First-principles data

When W_Si at the coincidence-site-lattice interface between Si-terminated CoSi2(111) and bilayer graphene (substitution on the most compressed Si site at one solute atom per 1.10 nm², 3:7 surface-cell supercell, twisted 10.9°, graphene strained by 0.1% and 0.1%) is calculated with r2SCAN+rVV10 (remark: not checked against measurements; an idealized interface, with no sites tried inside the graphene), the segregation energy from a substitutional site in bulk CoSi2 (negative if bound) is -0.26 eV.